1. NaInO2 (space group R-3m), (10-10) surface, 4.7 Å thin film: PBE surface energy σ 1.46 J/m²
2. CdO (space group F-43m), (110) surface, 3.6 Å thin film: PBE surface energy σ 0.61 J/m²; vs experiment: CdO (Fm-3m): mean surface energy 0.5 J/m² (rough surface enthalpy from heat of dissolution of powder, heat of solution calorimetry)